1. Co/Ru(0001) (single adatom, 3% biaxial tensile strain): r2SCAN+rVV10 (remark: not checked against measurements; the program warned about an electronic state) ΔE_hop, easy direction 0.258 eV
2. individual Zn atom on an uncovered GaN(10-10) substrate: rev-vdW-DF2 (remark: the same calculation in r2SCAN+rVV10 missed its lab check on barriers) ΔE_hop, easy direction 0.476 eV, Ed (hopping, second easiest direction) 0.700 eV
3. single Cu adatom on TiN(111), with a full layer of O in the places of the next N, and H on one O in three: r2SCAN+rVV10 (remark: this method missed its lab check on barriers; the adatom is only metastable, as it can react with the surface; an idealized termination) ΔE_hop, easy direction 0.135 eV
4. Al_1 on Mo(110): r2SCAN+rVV10 (remark: this method missed its lab check on barriers) ΔE_hop, easy direction 0.500 eV
5. single Ru adatom on one layer of pseudomorphic Cu on Co(0001): RPBE (remark: not checked against measurements; the added element's arrangement is assumed) ΔE_hop, easy direction 0.020 eV
6. Cu_1 on Ir(100): RPBE (remark: the same calculation in r2SCAN+rVV10 missed its lab check on barriers) ΔE_hop, easy direction 0.587 eV
7. a single Cu adatom on two layers of pseudomorphic Ru on Cu(111): GGA-PBEsol (remark: not checked against measurements; the adatom is partly embedded, or the surface buckles under it; probably depends on the cell's size; the added element's arrangement is assumed) ΔE_hop, easy direction 0.866 eV
8. individual As atom on an uncovered InAs(110) substrate: rev-vdW-DF2 (remark: the same calculation in r2SCAN+rVV10 missed its lab check on barriers; probably depends on the cell's size) ΔE_hop, easy direction 0.633 eV
9. single Ru adatom on W(110) with 0.25 ML Zn substituted into the top layer: r2SCAN+rVV10 (remark: not checked against measurements; the added element's arrangement is assumed) ΔE_hop, easy direction 1.497 eV
10. Mo_1 on Al(111): r2SCAN+rVV10 (remark: this method missed its lab check on barriers; functionals disagree on its spin) ΔE_hop, easy direction 0.107 eV
11. a single Ni adatom on Ta(110): GGA-PBEsol (remark: the same calculation in r2SCAN+rVV10 missed its lab check on barriers) ΔE_hop, easy direction 0.507 eV
12. Ir_1 on Rh(110): r2SCAN+rVV10 (remark: this method missed its lab check on barriers; functionals disagree on its spin; the slab's magnetism may be an artefact) ΔE_hop, easy direction 0.772 eV, Ed (hopping, second easiest direction) 1.857 eV, barrier for replacement of a surface-layer atom by the adatom (exchange process) 0.728 eV
13. single Cu adatom on bare wurtzite ZnO(10-10): GGA-PBEsol (remark: the same calculation in r2SCAN+rVV10 missed its lab check on barriers) ΔE_hop, easy direction 0.279 eV, Ed (hopping, second easiest direction) 0.902 eV
14. atomic Pt on single-layer graphene (isolated adatom): rev-vdW-DF2 (remark: the same calculation in r2SCAN+rVV10 missed its lab check on barriers) ΔE_hop, easy direction 0.154 eV
15. single V adatom on monolayer MoS₂: rev-vdW-DF2 (remark: the same calculation in r2SCAN+rVV10 missed its lab check on barriers) ΔE_hop, easy direction 0.711 eV
16. isolated Ni adatom on H-passivated Si(111) with one H per top-layer Si atom: GGA-PBEsol (remark: the same calculation in r2SCAN+rVV10 missed its lab check on barriers; the adatom is metastable, as it's lower once it enters or rearranges the surface; it lies within the top layers, so is no ordinary adatom) ΔE_hop, easy direction 0.081 eV